First-principles data

| crystal | space group | system | method | remark | result |
|---|---|---|---|---|---|
| monoclinic YLuGe2O7 | C2 | - | MACE-MPA-0 (machine-learned potential) | - | volume per atom 14.1 Å^3/atom |
| In2Te5(II) | C2/c | sheet, 2 layers | vdW-DF-cx | - | CBM depth below vacuum 4.26 eV |
| monoclinic Y6AsBi4Sb | C2 | - | DFT (r2SCAN) | - | D(E) averaged from about 0.4 eV below to about 0.4 eV above EF 0.127 states/eV per atom; formation energy referenced to the C2/m phases of Y6AsSb5 and Y6AsBi5 1.395 meV per atom |
| CsRb2Ag3AsP | R3m | - | DFT (r2SCAN) | - | θD from the mean sound velocity 159.1 K |
| rhombohedral Sc2Au4ZnGa | R-3m | (10-10) surface, film thickness 5.3 Å | DFT-PBEsol | - | D(E) averaged from about 0.2 eV below to about 0.2 eV above EF 0.592 states/eV per atom |
| L12 Ni3Sn | Pm-3m | W dopant on a Ni site, site fraction 1/24 | HSEsol | - | D(E) averaged from about 0.4 eV below to about 0.4 eV above EF 0.426 states/eV per atom |
| InCrO3 | Pnma | (100) surface, 5.4 Å film | HISS | not the ground state | maximum atom-resolved spin moment 2.526 Bohr magnetons |
| rhombohedral BiSbTe3 | R3m | - | PET-OMAD-S+D3(BJ) (machine-learned potential) | - | formation energy per atom -0.17 eV/atom |
| tetragonal iron diindium tetraselenide | I-42m | (101) surface, film thickness 15.4 Å | hybrid DFT (HSE06) | doubtful: this k-mesh is coarse for a metal | CBM depth below vacuum 4.82 eV |
| cubic YAg2Al | Fm-3m | (110) surface, film thickness 9.5 Å | DFT-PBEsol | - | surface energy 1.23 J m-2 |
| orthorhombic Zr3FeN | Cmcm | (110) surface, film thickness 9.3 Å | DFT-PBEsol | - | calculated electronic band gap 0.00 eV |
| tetragonal Ba2Pd4ZnAs3 | P-4m2 | Cu dopant on a Pd site (site 2 of 3), site fraction 1/16 | hybrid DFT (HSE06) | - | D(E) averaged from about 0.4 eV below to about 0.4 eV above EF 0.357 states/eV per atom |
| AgAuSn8 | C222 | - | vdW-DF | - | D(E) averaged from about 0.4 eV below to about 0.4 eV above EF 0.493 states/eV per atom; formation energy referenced to the Ccce phases of AuSn4 and AgSn4 0.224 meV per atom |
| rhombohedral Ni2CuAl4 | R3m | - | DFT-PBEsol | - | frequency of the lowest Γ-point optical mode (negative values denote imaginary frequencies) 62.95 cm^-1 |
| rhombohedral Ta2V3W | R-3m | neutral Ta on the vanadium site, 24-atom host supercell | DFT (r2SCAN) | - | mean outward NN displacement Δr around the defect 0.049 Å; largest displacement of a host atom 0.051 Å |
| monoclinic BaGaGeSb3 | P2_1/m | - | hybrid DFT (HSE06) | - | D(E) averaged from about 0.4 eV below to about 0.4 eV above EF 0.123 states/eV per atom |
| alpha-titanium aluminium carbide 312 | - | - | DFT-PBEsol | - | D(E) averaged from about 0.4 eV below to about 0.4 eV above EF 0.325 states/eV per atom |
| orthorhombic MnZnF4 | Pnc2 | neutral Zn on the Mn site, 24-atom host supercell | DFT (r2SCAN) | not the ground state | total spin magnetic moment of the cell 15 Bohr magnetons; maximum atom-resolved spin moment 4.404 Bohr magnetons |
| cubic ZrIrPdAl | F-43m | - | DFT-PBEsol | - | bulk modulus 195 GPa |
| kawazulite (Bi2Te2Se) | - | Re dopant on a Bi site, site fraction 1/14 | rVV10 | doubtful: the cell isn't fully relaxed | calculated occupied-unoccupied gap 0.000 eV |
| MgCd3SeTe3 | Pmm2 | neutral Cd vacancy (site 2 of 3), 32-atom cell, from the pure elements | PET-OMat-S (machine-learned potential) | - | defect formation enthalpy ΔHf 2.54 eV |
| thoreaulite (Ta2SnO6) | - | Nb dopant on a Ta site, site fraction 1/8 | optB88-vdW | - | calculated largest gap near EF 2.217 eV; calculated occupied-unoccupied gap 2.217 eV |
| monoclinic Ag2HgSiS2Se2 | C2 | O dopant on a S site, site fraction 1/8 | hybrid DFT (HSE06) | - | calculated largest gap near EF 1.192 eV; calculated occupied-unoccupied gap 1.192 eV |
| trigonal LaScPd2Ga2 | P-3m1 | (10-10) surface, film thickness 3.8 Å | HSE03+SOC | - | electron work function 4.08 eV |
| triclinic Pt6Cu5 | P1 | Mn dopant on a Cu site (site 4 of 5), site fraction 1/15 | DFT (r2SCAN) | - | D(E) averaged from about 0.4 eV below to about 0.4 eV above EF 0.661 states/eV per atom; near-EF spin polarization 1.10 %; total spin magnetic moment of the cell 4.805 Bohr magnetons; maximum atom-resolved spin moment 4.115 Bohr magnetons |
| rhombohedral potassium niobium oxide | R3m | Rb dopant on a K site, site fraction 1/7 | hybrid DFT (HSE06) | doubtful: it includes the strain energy of another functional's geometry | substitution energy 0.49 eV |
| Cu3Ta2O8 | P-1 | - | DFT (r2SCAN) | not the ground state | volume per atom 11.5 Å^3/atom |
| trigonal Ca2Cu3 | P-3m1 | - | DFT (LDA) | - | D(E) averaged from about 0.2 eV below to about 0.2 eV above EF 0.526 states/eV per atom |
| TiCuSn4 | P4/mcc | - | DFT-PBEsol | - | bulk modulus 84 GPa |
| monoclinic Hf2VSnSe8 | P2/m | - | r2SCAN+D3(BJ) | not the ground state; doubtful | total magnetic moment per atom 0.10 μB per atom |
| orthorhombic Li6TaBiO8 | Fmm2 | - | hybrid DFT (HSE06) | doubtful | directionally averaged hole effective mass (harmonic mean) 2.016 mₑ |
| Au3Cu2Zn3 | P-62m | Pd substituting for Au, 1 in 9 | r2SCAN+SOC | - | D(E) averaged from about 0.4 eV below to about 0.4 eV above EF 0.296 states/eV per atom |